Computed values

LAK on r2SCAN geometries predicts that β-Ga₂O₃ (space group C2/m) doped with 6.3×10²⁰ cm⁻³ Nb substituting for 1.67% of the Ga (periodic array of neutral dopants, site beside 6 O, at the undoped r2SCAN lattice, site symmetry m, no spin-orbit coupling) (remark: not checked against measurements; dopant states pin the Fermi level, so the carrier count is an estimate) has a mean energy of the minority-spin Nb d level in the conduction band above the valence band edge of 5.07 eV, a bottom of the minority-spin Nb d level in the conduction band above the valence band edge of 4.87 eV, an upper edge of the minority-spin Nb d resonance in the conduction band relative to the VBM of 5.39 eV, a filling fraction of the minority-spin Nb d level resonant with the conduction band of 0.0 % and a Nb weight of the minority-spin Nb d level in the CB of 66 %.

LAK on r2SCAN geometries predicts that MgZnO₂:Nb (space group Pmc2₁) with Nb substituting 12.5% of Zn, [Nb_Zn] = 2.6×10²¹ cm⁻³ (ordered alloy, periodic array of neutral dopants, at the undoped r2SCAN lattice, site symmetry m, no spin-orbit coupling) (remark: not checked against measurements; the host is distorted throughout the cell; another form is close in energy, and other methods may prefer it) has a mean energy of the minority-spin Nb d level in the conduction band above the valence band edge of 5.48 eV, a bottom of the minority-spin Nb d level in the conduction band above the valence band edge of 4.71 eV, an upper edge of the minority-spin Nb d resonance in the conduction band relative to the VBM of 6.04 eV, a filling fraction of the minority-spin Nb d level resonant with the conduction band of 0.0 % and a Nb weight of the minority-spin Nb d level in the CB of 66 %.